Calculated properties

Crystal; Space group; Theory; Remark; Formation energy [eV per atom]
Pt8Sn; I4/mmm; PBEsol; -; -0.17
LiMnBi; P4/nmm; HSE06; doubtful: it includes the strain energy of another functional's geometry; -0.34
Rb2PbCl4; C2/m; PBEsol; -; -1.64
LaPt2Si2; I4/mmm; MACE-MPA-0 (machine-learned potential); -; -1.04
Zr2AuNiCu2In2; P-4m2; BLYP; doubtful: it includes the strain energy of another functional's geometry; -0.26
Hf3Pd2Sn3; P-62m; rev-vdW-DF2; doubtful: it includes the strain energy of another functional's geometry; -0.52
Sc2MnFeIr2Al2; P-4m2; r²SCAN+rVV10; doubtful; -0.66
In5AsAlP7; R3m; SG4; doubtful: it includes the strain energy of another functional's geometry; -0.10
CsLiAgF6; P-31c; mBEEF; doubtful: it includes the strain energy of another functional's geometry; -1.98
PbBiTe3; P-31m; MACE-MPA-0+D3(BJ) (machine-learned potential); doubtful: it relaxed to a cell whose proportions differ from the given one's by over 8%; -0.08
CuNCO; Cm; rVV10; -; -0.33
Sn4HgSeTe4; I4mm; r²SCAN; -; -0.25
Na2H4InO4Cl; P4/nmm; LDA; doubtful: it includes the strain energy of another functional's geometry; -1.53
MnSTe; F-43m; LAK; -; -0.10
Pb2BiTaO6; Pmm2; PBEsol; -; -1.74
Ag2SnTe3; Cmc21; PBEsol; -; -0.07
AuCo2Sn2; Pmma; r²SCAN; -; 0.03
Ti5Ir3Ga2; P3m1; LDA; doubtful: it includes the strain energy of another functional's geometry; -0.36
LaY2Co4Pb2; C2/m; PBEsol; -; -0.17
TaNb2Mo8; C2/m; r²SCAN+rVV10; -; -0.11
Zn4NiCuGa2; P4/mmm; r²SCAN; -; 0.00
PtPdIr6Si4; Pm; HSE06; doubtful: it includes the strain energy of another functional's geometry; -0.64
Cu3AgCd2Si2Se8; C2; OFR2; doubtful: it includes the strain energy of another functional's geometry; -0.39
Mn5P3; I4/mcm; MACE-MPA-0 (machine-learned potential); -; -0.45